Simulation summary

According to r²SCAN, LiAgF4 (P21/c) (+3% uniaxial strain along [100]) has an energy relative to the unstrained structure of 2.068 meV atom⁻¹ and a σ (uniaxial, tension positive) of 1.706 GPa.
According to MACE-MPA-0 (machine-learned potential), ReTcB4 (C2/m) (+1.5% biaxial strain in the (001) plane) has an energy relative to the unstrained structure of 8.189 meV atom⁻¹ and a half-trace of the in-plane stress tensor (compression negative) of 9.452 GPa.
At the MACE-MPA-0 (machine-learned potential) level, BaPbTi2O6 (Pmm2) (-3% biaxial strain in the (100) plane) shows an energy relative to the unstrained structure of 9.946 meV atom⁻¹ and a half-trace of the in-plane stress tensor (compression negative) of -4.137 GPa.
According to PET-OMat-S (machine-learned potential), hafnium zirconate (P21/m) (+1.2% biaxial strain in the (010) plane) has an energy relative to the unstrained structure of 2.537 meV atom⁻¹ and a half-trace of the in-plane stress tensor (compression negative) of 2.870 GPa.
At the LDA level, a 2D sheet of gallium monoselenide (+0.5% uniaxial strain along a shortest lattice vector) shows an energy relative to the unstrained structure of 0.178 meV atom⁻¹ and an in-plane uniaxial stress (+ tensile, − compressive) of 0.379 N/m.
At the GGA-PBEsol level, Ga2PAs (Cm) (-1.5% uniaxial strain along [100]) shows an energy relative to the unstrained structure of 1.948 meV atom⁻¹ and a σ (uniaxial, tension positive) of -1.825 GPa.
According to revPBE+D3(BJ), barium boride (Pm-3m) (-1.5% biaxial strain in the (111) plane) has an energy relative to the unstrained structure of 5.342 meV atom⁻¹ and a half-trace of the in-plane stress tensor (compression negative) of -5.371 GPa.
At the rVV10 level, Bi5SbSe2Te7 (P3m1) (+0.5% biaxial strain in the (0001) plane) shows an energy relative to the unstrained structure of 0.333 meV atom⁻¹ and a half-trace of the in-plane stress tensor (compression negative) of 0.311 GPa.